MoMn2N [R3m], (11-20) biaxial strain, ε = -2% by DFT-PBEsol => near-Fermi-level density of states (DOS, window half-width ≈ 0.2 eV) 1.015 states/eV per atom, mean Fermi velocity ⟨vF⟩ 2.585 10⁵ m/s, spin polarisation in the vicinity of the Fermi level -4.01 %, maximum spin magnetic moment on a single atom 0.878 Bohr magnetons, total energy per atom referenced to zero strain 12.65 meV per atom, mean in-plane normal stress in the tension-positive convention -10.21 GPa
Ti3V3C4 [P3m1] by mBEEF (remark: doubtful: it includes the strain energy of another functional's geometry) => ΔHf -0.56 eV per atom
In8AsPS4 [Amm2] by MACE-MPA-0 (machine-learned potential) => frequency of the lowest Γ-point optical mode (negative values denote imaginary frequencies) -60.21 1/cm
InZn3Ca [I4mm], (100) biaxial strain, ε = +2% by DFT-r2SCAN => εzz (z normal to the (100) plane) -2.130 %
Zn4BeS3Se2 [I-4m2] by PET-MAD-S 1.6 (machine-learned potential) => V/N 19.7 A^3/atom
TiNaSe4 [P2_1/c], (010) biaxial strain, ε = +2% by r2SCAN+D3(BJ) => calculated VBM–CBM gap 1.16 eV
HgAgLiSiS4 [Pc] by DFT-r2SCAN (remark: doubtful: it includes the strain energy of another functional's geometry) => ΔHf -0.71 eV per atom
Sc5Sb4Se [I4/m], [100] axis strained uniaxially by +0.75% by DFT-r2SCAN => near-Fermi-level density of states (DOS, window half-width ≈ 0.2 eV) 0.262 states/eV per atom, total energy per atom referenced to zero strain 0.523 meV per atom, longitudinal stress in uniaxial tension (+) or compression (−) 0.951 GPa
Al5AuMn4 [P4/mmm] by DFT (LDA) => near-Fermi-level density of states (DOS, window half-width ≈ 0.2 eV) 0.552 states/eV per atom, spin polarisation in the vicinity of the Fermi level -36.78 %, maximum spin magnetic moment on a single atom 2.066 Bohr magnetons, E_MCA (positive: easy axis, negative: easy plane) 0.122 meV per atom, uniaxial magnetocrystalline anisotropy constant Ku (positive for easy axis) 1.468 MJ/m³, orbital moment of the most magnetic element 0.049 Bohr magnetons
HgO [P3221], +0.75% biaxial strain in the (10-10) plane by r2SCAN+D4 (remark: doubtful) => reciprocal of the direction-averaged inverse hole effective mass 1.873 m0
In3B2Sb5 [I-4m2] by PET-OMat-S (machine-learned potential) => ΔHf 0.30 eV per atom
In3ScSr2O8 [R-3m] by r2SCAN+rVV10 => ΔHf -2.57 eV per atom
Mo5W3 [Imm2] by HISS => near-Fermi-level density of states (DOS, window half-width ≈ 0.2 eV) 0.360 states/eV per atom
Bi2Ga2Te3S3 [Pm] by sX-LDA => calculated Eg^dir 0.536 eV
double perovskite WNiSr2O6 [I4/m], [001] axis strained uniaxially by -1% by DFT-PBEsol => net spin moment 0.20 μB per atom
Ga3NiZr2 [R-3m] by DFT-PBEsol => ΔHf -0.61 eV per atom
Cr2MoNbN2 [P4mm], (001) biaxial strain, ε = -1.5% by DFT-r2SCAN => lattice constant a 2.938 Å, c 7.367 Å, D_calc 8.380 g cm⁻³, mean nearest-neighbour distance 2.062 Å, shortest N–neighbor distance in the first coordination shell 1.994 Å, longest N bond length in the first coordination shell 2.338 Å
monoclinic TaTe2 [C2/m] by r2SCAN+D3(BJ) => near-Fermi-level density of states (DOS, window half-width ≈ 0.2 eV) 0.363 states/eV per atom
Au3Pd4Cr [I4/mmm] by TM => ΔHf -0.08 eV per atom
MnCuRbTe2 [I-4m2], ε = +2.4% along [001], all other strain components zero by DFT (LDA) => net spin moment 1.00 μB per atom
Zr5Se4 [I4/m] by MACE-MPA-0 (machine-learned potential) => bulk modulus K 85 GPa
Ta4V2C3N3 [P3m1] by DFT-r2SCAN => ΔHf -0.78 eV per atom
Bi2InAg2 [P2_1/m] by DFT-r2SCAN (remark: doubtful: it includes the strain energy of another functional's geometry) => ΔHf 0.12 eV per atom
beta-SnSe, (001) biaxial strain, ε = +3% by r2SCAN+rVV10 => longest Se bond length in the first coordination shell 3.026 Å, εzz (z normal to the (001) plane) -1.652 %
Pd18Ta2Cd3Li [I4mm] by PET-OMAD-S (machine-learned potential) => C44 83.05 GPa, Hill-averaged Poisson ratio 0.336, longitudinal sound speed in the polycrystalline material 4.586 km s⁻¹, shear sound speed (polycrystalline) 2.279 km s⁻¹, Debye temperature from elastic constants 308.1 K
Li2RbAgTe2 [P4mm] by DFT-PBEsol => D_calc 4.565 g cm⁻³, mean nearest-neighbour distance 2.877 Å, lattice constant a 4.375 Å, c 8.788 Å, mean distance d_avg of the 14 nearest atoms from the Ag site 3.509 Å
Al4Cu3Ru [P4/mmm] by DFT-PBEsol (remark: without LO-TO splitting) => highest phonon wavenumber at q = 0 (without LO–TO splitting) 342 1/cm
Co7Fe2 [P-31m] by PBEsol+SOC => calculated VBM–CBM gap 0.00 eV
WMoBa6O12 [R-3], (10-10) biaxial strain, ε = -1% by PET-MAD-S 1.6 (machine-learned potential) => V/N 18.2 A^3/atom
Zr2Pt2O [P4/mmm] by SevenNet-0 (machine-learned potential) => frequency of the lowest Γ-point optical mode (negative values denote imaginary frequencies) -286.6 1/cm
V2MgO5 [Cmcm] by DFT-HSE06 => calculated VBM–CBM gap 3.49 eV
ZnMgSe2 [P-6m2], [0001] axis strained uniaxially by +2% by PBEsol+D3(BJ) => V/N 22.6 A^3/atom